Cu2PSe4(101) surface (I-42m, tetragonal), slab thickness = 9.7 Å by MS-B86bl => vacuum work function 5.29 eV
Pb4Ti2ZrSnO12 (Fmm2, orthorhombic) by SevenNet-0 (machine-learned potential) => average volume per atom 14.0 Å3/atom
Ca2SnGeTe4 (P2/m, monoclinic) by HSE => computed largest E_g near the Fermi energy 1.615 eV, computed E_gap (HOMO-LUMO) 1.615 eV
TiV3O8 (Pm) by r²SCAN => unit-cell parameter a 5.758 Å, b-axis length 3.673 Å, c-axis lattice parameter 8.901 Å
TiNiSi4 (C2/m), neutral Ti-on-Ni antisite, 36-atom cell by GGA-PBEsol => density of states N(E) averaged over approximately E_F ± 0.4 eV 0.366 states/eV per atom
Ga2SnTe (I-42d, tetragonal), sulfur replacing tellurium (S_Te), 1 out of 10 by r²SCAN => unit-cell parameter a 6.156 Å, c-axis lattice parameter 12.43 Å, average of the 4 shortest interatomic distances from the doping site 2.512 Å, volumetric strain based on volume per atom -1.739 %
Y5CuTe4 (I4/m, tetragonal) by HSE (remark: doubtful: it includes the strain energy of another functional's geometry) => ΔH_f -1.29 eV atom⁻¹
HfZr3S8 (R-3m, rhombohedral), two-dimensional structure, 3 monolayers by rev-vdW-DF2 => cleaving energy 0.32 J/m^2